First-principles data

Crystal & Symmetry & Functional & Result & experimental value \\
\hline
CdVO$_{3}$Cl & No. 62 & G₀W₀@r2SCAN & onset energy of fast electron-initiated impact ionization (G0W0) 8.89 eV; calculated G₀W₀ QP energy gap taken as input to the ionization rates 4.61 eV; hole energy at the onset of rapid impact ionization from G₀W₀ 13.8 eV; one-shot GW lifetime of electrons 15 eV above the bottom of the conduction band 1.37 fs & - \\
In$_{3}$GaSb$_{4}$ & No. 215 & G₀W₀@r2SCAN & onset energy of fast electron-initiated impact ionization (G0W0) 4.82 eV; calculated G₀W₀ QP energy gap taken as input to the ionization rates 0.32 eV; hole energy at the onset of rapid impact ionization from G₀W₀ 3.6 eV; one-shot GW lifetime of electrons 15 eV above the bottom of the conduction band 0.48 fs & - \\
MgHg$_{2}$CdTe$_{4}$ & No. 121 & G₀W₀@r2SCAN & onset energy of fast electron-initiated impact ionization (G0W0) 5.74 eV; calculated G₀W₀ QP energy gap taken as input to the ionization rates 1.21 eV; hole energy at the onset of rapid impact ionization from G₀W₀ 3.6 eV; one-shot GW lifetime of electrons 15 eV above the bottom of the conduction band 0.55 fs & - \\
LuRhO$_{3}$ perovskite & - & G₀W₀@r2SCAN & onset energy of fast electron-initiated impact ionization (G0W0) 8.02 eV; calculated G₀W₀ QP energy gap taken as input to the ionization rates 2.36 eV; hole energy at the onset of rapid impact ionization from G₀W₀ 4.0 eV; one-shot GW lifetime of electrons 15 eV above the bottom of the conduction band 1.14 fs & band gap = 2.2 eV (perovskite, approximate value) \\
CuAu-I ordered InGaAs$_{2}$ & No. 115 & G₀W₀@r2SCAN & onset energy of fast electron-initiated impact ionization (G0W0) 5.65 eV; calculated G₀W₀ QP energy gap taken as input to the ionization rates 0.64 eV; hole energy at the onset of rapid impact ionization from G₀W₀ 4.1 eV; one-shot GW lifetime of electrons 15 eV above the bottom of the conduction band 0.54 fs & Ga0.5In0.5As (alloy): band gap = 0.8 eV (polycrystal, 100 K, direct, n = 5e16 to 2.5e18 cm-3, photoconductivity) \\
Mg$_{3}$ZnS$_{4}$ & No. 31 & G₀W₀@r2SCAN & onset energy of fast electron-initiated impact ionization (G0W0) 9.01 eV; hole energy at the onset of rapid impact ionization from G₀W₀ 11.4 eV; one-shot GW lifetime of electrons 15 eV above the bottom of the conduction band 0.68 fs; calculated G₀W₀ QP energy gap taken as input to the ionization rates 5.03 eV & - \\
Mg$_{3}$Hg$_{2}$Se$_{5}$ & No. 119 & G₀W₀@r2SCAN & onset energy of fast electron-initiated impact ionization (G0W0) 7.05 eV; calculated G₀W₀ QP energy gap taken as input to the ionization rates 1.67 eV; hole energy at the onset of rapid impact ionization from G₀W₀ 3.9 eV; one-shot GW lifetime of electrons 15 eV above the bottom of the conduction band 0.64 fs & - \\
Sr$_{3}$GeO & No. 62 & G₀W₀@r2SCAN & onset energy of fast electron-initiated impact ionization (G0W0) 3.7 eV; calculated G₀W₀ QP energy gap taken as input to the ionization rates 1.01 eV; hole energy at the onset of rapid impact ionization from G₀W₀ 7.3 eV; one-shot GW lifetime of electrons 15 eV above the bottom of the conduction band 0.34 fs & - \\
Ba7W4O19 & C2/m & G₀W₀@r2SCAN & onset energy of fast electron-initiated impact ionization (G0W0) 9.68 eV; calculated G₀W₀ QP energy gap taken as input to the ionization rates 4.75 eV; hole energy at the onset of rapid impact ionization from G₀W₀ 9.9 eV; one-shot GW lifetime of electrons 15 eV above the bottom of the conduction band 1.40 fs & - \\